r2SCAN meta-GGA gives the (001) surface of GaAs in I4/mmm a work function φ of 4.57 eV. Experimentally, GaAs (F-43m) has a work function of 4.7 eV.
r2SCAN meta-GGA gives the (11-2) surface of Ba2GeTe4 in P21/m an E_surf of 0.27 J m⁻².
r²SCAN+rVV10 predicts that Cu2SnTe3 in #44 (remark: only rough, in a semimetal) has a second-highest principal plasma energy divided by the highest of 0.79.
r²SCAN+rVV10 gives CuMg2GaS4 in #31 an average volume per atom of 20.4 Å3/atom.
HSEsol predicts that CdBeS2 in #122 has a ΔEf of -0.96 eV atom⁻¹.
Boltzmann equation in r²SCAN+rVV10 gives CdZnSeS in #160 a ratio of coherence conductivity κc to total lattice thermal conductivity κL at 300 K (BTE with the r2SCAN functional) of 1.00 %, a ratio of largest to smallest principal lattice thermal conductivity at 300 K from the phonon Boltzmann equation at the r²SCAN level of 1.19, a lowest directional κL at 300 K (r2SCAN, phonon BTE) of 8.50 W/m·K, an average frequency-normalised phonon linewidth at 300 K (Boltzmann transport, r2SCAN) of 1.20 % and a direction-averaged lattice thermal conductivity κL at 300 K from dispersion-corrected r2SCAN of 9.5 W/m·K.
r2SCAN meta-GGA gives Ta5Ge3B in #193 a spectral bandwidth of optical hyperbolicity of 0.00 eV, a C* of 4, a CIELAB lightness of 78.1, a red–green coordinate a* of 0.00, a CIE 1976 colour parameter b* of 4 and a smallest principal plasma frequency ħω_p of 3.41 eV.
r²SCAN's bands fitted to HSE06's (with spin-orbit coupling) predicts that Pb2Sb2Te4S in P-3m1 has a HSE06+SOC band gap of the bands used of 0.24 eV.
Eliashberg theory (on r²SCAN's linear response, with PBEsol's spin-orbit correction) predicts that Ta2S in #129 has a Sommerfeld constant from r2SCAN with any spin-orbit coupling correction included of 5.81 mJ/(mol K²), an anisotropic Eliashberg Tc (r2SCAN, with any spin-orbit correction) of 4.0 K, an electron-phonon coupling constant of 0.76, a superconducting critical temperature Tc from the isotropic Eliashberg equations of 4.1 K, a r2SCAN Fermi-surface spread of the superconducting gap Δk, including any spin-orbit correction of 53 % and a clean-limit London penetration depth (r2SCAN, with any spin-orbit correction) of 92 nm.
HSE06 hybrid DFT gives thortveitite (Sc2Si2O7) in #12 a static k value of 9.5.
DFT (PBEsol) gives the (211) surface of V3Zn in #223 an E_surf of 2.40 J m⁻².
Boltzmann equation in the hybrid HSE06, with Sm's mass set to 30 predicts that pyrochlore Sm2Sn2O7 (temperature: 300, grain: 20, mass of: Sm, mass: 30.0) has a proportion of lattice thermal conductivity due to interband phonon tunnelling at 300 K (Boltzmann transport, HSE06, modified mass for one element) of 10.09 %, a Γ_4ph/Γ_total of heat-carrying modes (300 K, BTE, HSE06, modified mass for one element) of 5.7 %, a phonon mean free path at 50% cumulative lattice thermal conductivity at 300 K (BTE, HSE06, one element's mass changed) of 57.1 nm, a HSE06 phonon BTE thermal conductivity in the a direction at 300 K with a modified mass for one atomic species of 6.06 W/m·K, a κph,b (300 K, HSE06 BTE, modified mass for one atomic species) of 6.06 W/m·K and a c-axis κL at 300 K (HSE06, phonon BTE, one element's mass modified) of 6.06 W/m·K.
r2SCAN meta-GGA predicts that Sr3Hg2In9 in #71 has a total magnetic moment per atom of 0.00 Bohr magnetons per atom.
r²SCAN+rVV10 gives the (211) surface of MgAl2SnAs4 in #121 an E_surf of 0.98 J m⁻².
HSE06 hybrid DFT gives Li7NbO6 in #146 an average volume per atom of 9.1 Å3/atom.
r2SCAN meta-GGA predicts that Ca2LaRh in #62 has a total magnetic moment per atom of 0.00 Bohr magnetons per atom.